{"compound": "Ga4GeSb2Se", "space_group": "I-42m", "method": "r2SCAN+rVV10", "mass density [g/cc]": 5.39, "decomposition energy ΔEd (compound minus competing phases) [meV per atom]": 27, "cohesive energy per atom [eV atom⁻¹]": 3.31}
{"compound": "monoclinic Zr2Se3S3", "space_group": "No. 6", "method": "r2SCAN+D4", "mass density [g/cc]": 4.72, "decomposition energy ΔEd (compound minus competing phases) [meV per atom]": 4}
{"compound": "orthorhombic IrCu2O6", "space_group": "No. 58", "method": "r²SCAN", "mass density [g/cc]": 7.35, "decomposition energy ΔEd (compound minus competing phases) [meV per atom]": 118, "cohesive energy per atom [eV atom⁻¹]": 4.12, "total DOS at the Fermi energy [per eV per atom]": 0.51}
{"compound": "AcTaO4", "space_group": "Cmc21", "method": "r²SCAN", "mass density [g/cc]": 9.18, "decomposition energy ΔEd (compound minus competing phases) [meV per atom]": -86, "cohesive energy per atom [eV atom⁻¹]": 7.34}
{"compound": "monoclinic CdAg2SiTe3S", "space_group": "No. 8", "method": "r2SCAN+rVV10", "mass density [g/cc]": 5.64, "decomposition energy ΔEd (compound minus competing phases) [meV per atom]": 63, "cohesive energy per atom [eV atom⁻¹]": 3.14}
{"compound": "orthorhombic MnScSi", "space_group": "No. 62", "method": "r²SCAN", "mass density [g/cc]": 4.28, "decomposition energy ΔEd (compound minus competing phases) [meV per atom]": -35, "cohesive energy per atom [eV atom⁻¹]": 4.65, "total DOS at the Fermi energy [per eV per atom]": 0.71, "experiment": "MnScSi (Fe2P type, P-62m): density = 4.44 g/cm³ (X-ray density, X-ray diffraction)"}
{"compound": "chalcopyrite CdSiAs2", "method": "rev-vdW-DF2", "mass density [g/cc]": 4.97, "decomposition energy ΔEd (compound minus competing phases) [meV per atom]": -30, "experiment": "density = 5.12 g/cm³ (chalcopyrite, from lattice constants)"}
{"compound": "monoclinic In8Ag8NTe15", "space_group": "No. 5", "method": "HSEsol", "mass density [g/cc]": 6.19, "decomposition energy ΔEd (compound minus competing phases) [meV per atom]": 88}
{"compound": "monoclinic Bi2Ca", "space_group": "No. 12", "method": "r2SCAN+rVV10", "mass density [g/cc]": 7.94, "decomposition energy ΔEd (compound minus competing phases) [meV per atom]": 143, "cohesive energy per atom [eV atom⁻¹]": 2.93, "total DOS at the Fermi energy [per eV per atom]": 0.35}
{"compound": "orthorhombic MoCoTeO6", "space_group": "No. 18", "method": "r2SCAN+U+rVV10", "mass density [g/cc]": 5.44, "decomposition energy ΔEd (compound minus competing phases) [meV per atom]": 12}
{"compound": "monoclinic Ta24Y7ErN48", "space_group": "No. 8", "method": "r2SCANh", "mass density [g/cc]": 10.68, "decomposition energy ΔEd (compound minus competing phases) [meV per atom]": 58}
{"compound": "Th4Si3S", "space_group": "Cmmm", "method": "r²SCAN", "mass density [g/cc]": 8.08, "decomposition energy ΔEd (compound minus competing phases) [meV per atom]": 9, "cohesive energy per atom [eV atom⁻¹]": 6.18, "total DOS at the Fermi energy [per eV per atom]": 0.43}
{"compound": "CaCu16Cd7Sn8S32", "space_group": "I-42m", "method": "r2SCANh", "mass density [g/cc]": 4.65, "decomposition energy ΔEd (compound minus competing phases) [meV per atom]": 10}
{"compound": "tetragonal BiNaRb2Se4", "space_group": "No. 121", "method": "r2SCAN+rVV10", "mass density [g/cc]": 4.72, "decomposition energy ΔEd (compound minus competing phases) [meV per atom]": 105, "cohesive energy per atom [eV atom⁻¹]": 2.91}
{"compound": "Sr3(BO3)2", "space_group": "R-3c", "method": "r²SCAN", "mass density [g/cc]": 4.26, "decomposition energy ΔEd (compound minus competing phases) [meV per atom]": -80, "cohesive energy per atom [eV atom⁻¹]": 6.26}
{"compound": "RbAgO", "space_group": "I4/mmm", "method": "r²SCAN", "mass density [g/cc]": 4.75, "decomposition energy ΔEd (compound minus competing phases) [meV per atom]": -72, "cohesive energy per atom [eV atom⁻¹]": 3.00}
{"compound": "Sc3AsTe2", "space_group": "C2/m", "method": "r2SCAN+rVV10", "mass density [g/cc]": 5.46, "decomposition energy ΔEd (compound minus competing phases) [meV per atom]": 41, "cohesive energy per atom [eV atom⁻¹]": 4.91, "total DOS at the Fermi energy [per eV per atom]": 0.56}
{"compound": "tetragonal Be2Ho2SiO7", "space_group": "No. 113", "method": "r²SCAN", "mass density [g/cc]": 6.52, "decomposition energy ΔEd (compound minus competing phases) [meV per atom]": -17}
{"compound": "tetragonal Ni2ThSi2", "space_group": "No. 129", "method": "r²SCAN", "mass density [g/cc]": 8.63, "decomposition energy ΔEd (compound minus competing phases) [meV per atom]": -75, "cohesive energy per atom [eV atom⁻¹]": 5.79, "total DOS at the Fermi energy [per eV per atom]": 0.37, "experiment": "Ni2ThSi2 (ThCr2Si2 type, I4/mmm): density = 8.49 g/cm³ (X-ray density, X-ray diffraction)"}
{"compound": "triclinic ReHf15O32", "space_group": "No. 1", "method": "r²SCAN", "mass density [g/cc]": 10.45, "decomposition energy ΔEd (compound minus competing phases) [meV per atom]": 52, "cohesive energy per atom [eV atom⁻¹]": 7.65}
{"compound": "La2CoC", "space_group": "Immm", "method": "r2SCAN+rVV10", "mass density [g/cc]": 5.96, "decomposition energy ΔEd (compound minus competing phases) [meV per atom]": 17, "cohesive energy per atom [eV atom⁻¹]": 5.46, "total DOS at the Fermi energy [per eV per atom]": 0.77}
{"compound": "tetragonal Zr3P", "space_group": "No. 86", "system": "NM calculation", "method": "r²SCAN", "mass density [g/cc]": 6.41, "cohesive energy per atom [eV atom⁻¹]": 6.06, "total DOS at the Fermi energy [per eV per atom]": 0.717}
{"compound": "Gd4Sb3", "space_group": "I-43d", "method": "r2SCAN+rVV10", "mass density [g/cc]": 8.30, "decomposition energy ΔEd (compound minus competing phases) [meV per atom]": -31, "cohesive energy per atom [eV atom⁻¹]": 4.90, "total DOS at the Fermi energy [per eV per atom]": 0.15}
{"compound": "Hf3BN2", "space_group": "Immm", "method": "DFT-LDA", "mass density [g/cc]": 13.45, "decomposition energy ΔEd (compound minus competing phases) [meV per atom]": 47, "total DOS at the Fermi energy [per eV per atom]": 0.23}